First-principles data

1. amorphous HfO2 with 6.7 OH per nm², reaction [C8H17O3P]H* + HfCp(NMe2)3 → [C8H17O3P]Hf(C5H5)(NMe2)2* + HNMe2 (HfCp(NMe2)3 = (cyclopentadienyl)tris(dimethylamido)hafnium) at a full inhibitor layer of octylphosphonic acid (bound by OctPO3H2 + OH* → PC8H17O3* + H* + H2O; 5.0 per nm²), 1.19 nm² cell, gas at 10 Pa: transition-state theory on ωB97M-V//r2SCAN+rVV10 (remark: not checked against measurements; from a constrained structure, not a true saddle; one patch of a glass that a learned potential made; the reference layer relaxed to a lower form; with estimated vibrations) Arrhenius activation energy of the reaction from the adsorbed state (250 °C) 7.02 eV, log10 of the rate constant of the reaction from the adsorbed state in s⁻¹ (250 °C) -59.5, log10 of the reaction probability per collision (250 °C) -72.7